DFT results

1. lanthanum nickel palladium carbide (La2NiPdC) (space group P4/mmm): r2SCAN meta-GGA elastic constant (C11) 167 GPa, elastic constant (C12) 57.5 GPa, elastic constant (C13) 47.2 GPa, elastic constant (C33) 251 GPa, elastic constant (C44) 18.6 GPa, elastic constant (C66) 37.4 GPa
2. samarium molybdate (Sm2Mo3O12) (space group C2/c): r2SCAN meta-GGA elastic constant (C44) 20.3 GPa, elastic constant (C55) 29.0 GPa, elastic constant (C66) 39.7 GPa, elastic constant (C15) -0.5 GPa, elastic constant (C25) 3.2 GPa, elastic constant (C35) -5.0 GPa
3. Sr2InSn4 intermetallic (space group P2_1/m): r2SCAN meta-GGA elastic constant (C11) 65.9 GPa, elastic constant (C12) 27.3 GPa, elastic constant (C13) 32.7 GPa, elastic constant (C22) 52.3 GPa, elastic constant (C23) 21.4 GPa, elastic constant (C33) 48.4 GPa
4. K2Ni(H2P2O7)2·2H2O (space group P-1): r²SCAN+U elastic constant (C44) 13.4 GPa, elastic constant (C55) 8.4 GPa, elastic constant (C66) 9.6 GPa, elastic constant (C14) 0.4 GPa, elastic constant (C15) 3.0 GPa, elastic constant (C16) 6.7 GPa
5. MnAlTeO6 (space group C2/c): r²SCAN+U elastic constant (C11) 354 GPa, elastic constant (C12) 145 GPa, elastic constant (C13) 93.1 GPa, elastic constant (C22) 303 GPa, elastic constant (C23) 85.4 GPa, elastic constant (C33) 232 GPa
6. Ba3Y2H2O5 (space group Imm2): r2SCAN meta-GGA elastic constant (C11) 138 GPa, elastic constant (C12) 35.7 GPa, elastic constant (C13) 55.1 GPa, elastic constant (C22) 92.3 GPa, elastic constant (C23) 38.0 GPa, elastic constant (C33) 131 GPa
7. Au2PdAl intermetallic (space group Fmmm): r2SCAN meta-GGA elastic constant (C44) 16.7 GPa, elastic constant (C55) 33.1 GPa, elastic constant (C66) 60.6 GPa
8. Cu2GaSeS2 (space group Cc): r2SCAN meta-GGA elastic constant (C11) 129 GPa, elastic constant (C12) 59.4 GPa, elastic constant (C13) 53.1 GPa, elastic constant (C22) 126 GPa, elastic constant (C23) 55.5 GPa, elastic constant (C33) 134 GPa